Crystal; Space group; Theory; Result
monoclinic KBaAsS₄; P2₁/m, no. 11; r2SCAN+rVV10 shifted to the HSE06 gap; "long-wavelength refractive index 2.09; ε_inf 4.39; n at 589 nm 2.18; long-wavelength refractive-index anisotropy 0.043; 589 nm birefringence 0.062; V-number 16"
C6H16Cl4CoN2; C2/c; r2SCAN+rVV10 shifted to the HSE06 gap; "long-wavelength refractive index 1.59; ε_inf 2.53; n at 589 nm 1.61; long-wavelength refractive-index anisotropy 0.017; 589 nm birefringence 0.018; V-number 65"
monoclinic ScInCrF₆ (scandium indium chromium fluoride); C2, no. 5; r2SCAN+U shifted to the HSE06 gap; "long-wavelength refractive index 1.57; ε_inf 2.46; n at 589 nm 1.59; long-wavelength refractive-index anisotropy 0.013; 589 nm birefringence 0.014; V-number 35"
MnIn2Cl2F2; C2/m; r2SCAN+U+rVV10 shifted to the HSE06 gap; "long-wavelength refractive index 2.14; ε_inf 4.57; n at 589 nm 2.30; long-wavelength refractive-index anisotropy 0.243; 589 nm birefringence 0.384; V-number 8.3"
orthorhombic KAs (potassium arsenide); P2₁2₁2₁, no. 19; r2SCAN+rVV10 shifted to the HSE06 gap; "long-wavelength refractive index 2.62; ε_inf 6.89; n at 589 nm 2.97; long-wavelength refractive-index anisotropy 0.502; 589 nm birefringence 0.286; direct absorption onset at α = 1 μm⁻¹ 1.39 eV"
monoclinic NaCrSnSe₄ (sodium chromium tin selenide); Pm, no. 6; r2SCAN+rVV10 shifted to the HSE06 gap; "long-wavelength refractive index 2.81; ε_inf 7.90; n at 589 nm 3.25; long-wavelength refractive-index anisotropy 0.400; 589 nm birefringence 0.498; direct absorption onset at α = 1 μm⁻¹ 1.67 eV"
C18H13Cl2NO3; P-1; r2SCAN+rVV10 shifted to the HSE06 gap; "long-wavelength refractive index 1.84; ε_inf 3.37; n at 589 nm 1.91; long-wavelength refractive-index anisotropy 0.404; 589 nm birefringence 0.496; V-number 14"
BaAg2Pa2O7; Immm; r2SCAN shifted to the HSE06 gap; "long-wavelength refractive index 2.08; ε_inf 4.32; n at 589 nm 2.15; long-wavelength refractive-index anisotropy 0.069; 589 nm birefringence 0.078; V-number 20"